{"compound": "free-standing (001) slab of polar orthorhombic (Pca21) HfO₂ with 6 cation layers", "system": "polar axis c, at -1.5% biaxial strain, with 1 × (OH⁻ added on the positive face and H⁺ added on the negative face) per 25 Å² cell", "method": "HSE06 on r2SCAN+rVV10 geometries", "remark": "this method missed its lab check; sensitive to the arrangement of H; the k-mesh can miss a band edge", "ionization energy from the bulk VBM at the positive polar surface [eV]": 7.64, "ionisation energy I from bulk E_v at the surface with negative bound charge [eV]": 7.92}
{"compound": "orthorhombic tantalum monoboride", "space_group": "No. 63", "system": "(100) top surface, current along [001], single crystal with fully diffuse surfaces", "method": "r2SCAN + a Boltzmann size-effect model", "remark": "not checked against measurements; its bulk resistivity comes from a calculation that missed its lab check", "electrical resistivity as a 5 nm thin film at 295 K [uOhm cm]": 20.8, "electrical resistivity as a 10 nm thin film at 295 K [uOhm cm]": 14.7, "electrical resistivity as a 20 nm thin film at 295 K [uOhm cm]": 11.2}
{"compound": "a single Ir adatom on Mo(110) under 3% of biaxial tension", "method": "r2SCAN+rVV10", "remark": "not checked against measurements", "E_a for hopping along the fast-diffusion direction [eV]": 0.759}
{"compound": "cubic In₄AsP₃", "space_group": "No. 215", "system": "germanium substitutional on phosphorus, an ordered alloy, in the growth that favours it most, with chemical potentials relative to the elements of 0 eV for Ge and -0.7 eV for P", "method": "r2SCAN+rVV10 with HSE06 band edges", "remark": "not converged with the cell's size; not checked against measurements", "formation energy at the VBM for charge state 0 [eV]": 1.13}
{"compound": "InP", "space_group": "F-43m", "system": "in uniaxial strain normal to (111), lateral lattice held", "method": "r2SCAN", "volume change at 1.2% tensile strain [%]": 1.2, "volume change at 3% tensile strain [%]": 3.0, "volume change at 6% tensile strain [%]": 6.0, "volume change at 9% tensile strain [%]": 9.0, "volume change at 12% tensile strain [%]": 12.0, "volume change at 15% tensile strain [%]": 15.0}
{"compound": "surface step RuH(PF₃)(ads) → RuH(ads) + PF₃(ads) on CsCl-structured RuSi(110) with mixed Ru/Si termination", "method": "harmonic transition-state theory on optB88-vdW//rev-vdW-DF2", "remark": "the same calculation in rev-vdW-DF2 missed its lab check on barriers", "log10 of the forward rate constant in s⁻¹ at 200 °C": 1.0, "log10 of the forward rate constant in s⁻¹ at 300 °C": 3.0, "log10 of the forward rate constant in s⁻¹ at 400 °C": 4.4, "log10 of the reverse reaction rate per site in s⁻¹ at unit coverages and 300 °C": 6.1}
{"compound": "cubic titanium nitride", "space_group": "No. 225", "system": "in compression along [111], other stresses relaxed", "method": "r2SCAN", "volumetric strain (expansion positive) under 0.8% compressive strain [%]": -0.4, "volumetric strain (expansion positive) under 2% compressive strain [%]": -1.0, "volumetric strain (expansion positive) under 4% compressive strain [%]": -2.0, "volumetric strain (expansion positive) under 6% compressive strain [%]": -2.8, "volumetric strain (expansion positive) under 8% compressive strain [%]": -3.7, "volumetric strain (expansion positive) under 10% compressive strain [%]": -4.7}
{"compound": "orthorhombic BaPdAs₂", "space_group": "No. 63", "system": "r2SCAN structure, axes c < a < b", "method": "HSE06 + Boltzmann transport with a constant mean free path", "remark": "not checked against measurements", "transverse orbital magnetoresistance Δρ/ρ at Bλ = 100 T nm (averaged over three axes) [%]": 2.7, "transverse orbital magnetoresistance Δρ/ρ at Bλ = 1000 T nm (averaged over three axes) [%]": 58, "orbital LMR at B × MFP = 100 T nm (mean of three axes) [%]": 1.4, "orbital LMR at B × MFP = 1000 T nm (mean of three axes) [%]": 24}
{"compound": "ScF₃ bulk phase", "space_group": "Pm-3m", "system": "etch reaction ScF3(s) + HNMe2(g) → ScF2(NMe2)(g) + HF(g)", "method": "r2SCAN+rVV10", "ΔE_rxn per atom removed (overall reaction) [eV]": 4.98}
{"compound": "GaN (P63mc) with Be on 2.78% of the Ga sites (1.2×10²¹ cm⁻³)", "system": "periodic array of neutral dopants, at the undoped r2SCAN lattice, no spin-orbit coupling", "method": "HSE06 on r2SCAN geometries", "remark": "not checked against measurements", "energy of the VBM above the Fermi level for the undoped host at the same hole concentration, assuming rigid bands [eV]": 0.166, "DOS at the Fermi level in the rigid-band approximation (undoped host, same hole density) [per eV per cm³]": 1.1e+22}
{"compound": "surface reaction CHOH_ads → HCO_ads + H_ads on single-crystal Ni(111)", "method": "r2SCAN+rVV10//rev-vdW-DF2", "remark": "the same calculation in rev-vdW-DF2 missed its lab check", "activation barrier relative to the adsorbed reactant [eV]": 0.84}
{"compound": "amorphous phase of In-Ga-Zn-O with 4:1:1 cation stoichiometry", "system": "O atom (bonded to 2 In and 1 Ga; 2.43 Å from the defect) at an O vacancy (charge +2; the missing O was bonded to 3 In and 1 Ga; nearest metals In at 2.2 Å, In at 2.4 Å, Ga at 2.6 Å, In at 2.8 Å and In at 3.8 Å)", "method": "LAK on r2SCAN geometries", "remark": "such values missed their lab check; a learned potential made the glass", "¹⁷O C_Q [MHz]": 5.53}